DFT results

compound, space group, case, theory, remark, result
trigonal In3 Pd2, "P-3m1, No. 164", under biaxial strain of -1.6% in the (0001) plane, HSE03, "doubtful: the k-mesh, or the interpolation on it, may be too coarse", E_strained − E_unstrained 4.878 meV/atom; mean in-plane stress σ_∥ (positive = tensile) -2.184 GPa
hexagonal Au5 Y1, "P-62m, No. 189", -, hybrid DFT (HSE06), -, lowest zone-center optical phonon frequency (negative if imaginary) 42.67 cm⁻¹